Simulation summary

According to transition-state theory on r2SCAN+rVV10, tricarbonyl(trimethylenemethane)ruthenium adsorbed on a full inhibitor layer of 3-hexyne (bound by hexyne → C6H9* + ½ H2; 3.2 per nm²), less one molecule per cell, on bare Ru(0001) (1.57 nm² cell, gas at 10 Pa) (remark: not checked against measurements; with estimated vibrations) has a log10 θeq of the intact molecule at 250 °C, neglecting reactions of -9.2.

At the optB88-vdW//rev-vdW-DF2 level, the decomposition of SiCl3OCH(CH3)2* into CH3CH(CH3)O* + SiCl3* on the Si-terminated (021) facet of TiSi2 in the C49 structure (cell axes a < c < b) (remark: the same calculation in rev-vdW-DF2 missed its lab check; a lower path, on which other bonds change too, may exist) shows a transition-state energy relative to the adsorbed reactant of 1.41 eV and a TS energy vs. gas-phase reactant of 0.70 eV.